Calculated properties

RbLa<sub>2</sub>AsS<sub>2</sub> (P-3m1) by DD-r2SCANH with spin-orbit coupling => calculated band gap E<sub>g</sub> 1.94 eV
ZnGaAlTe4 (I-4) by r2SCAN+rVV10 => formation energy -0.50 eV/atom